ordered GeS0.2Te0.8 in R-3m
functional: PBEsol
median of the optical transition energies: 1.202 eV

ordered W0.75Mo0.25O3 in I4mm, +2.4% axial strain along [100] at fixed cross-section
functional: TASK
median of the optical transition energies: 5.245 eV

BaSrAgBi in F-43m
functional: HSE06
median of the optical transition energies: 0.938 eV

SeOCl2 in P21/m
functional: HSE06+BSE
median of the optical transition energies: 8.230 eV

BeCd2Te3 in Cmc21, in the BeHg2Te3 lattice
functional: PBEsol
median of the optical transition energies: 4.194 eV

CdZnTe2 in P-4m2
functional: HSE06+BSE
median of the optical transition energies: 3.982 eV

LiYO2 in P4/nmm
functional: r2SCAN+D3(BJ)
median of the optical transition energies: 9.422 eV

Cu2ZnGeS4 (copper zinc germanium sulfide) in Ama2, -3% (001) biaxial strain
functional: r²SCAN
median of the optical transition energies: 5.041 eV
E(ε) − E(0): 11.24 meV per atom
average in-plane stress (tensile positive): -3.301 GPa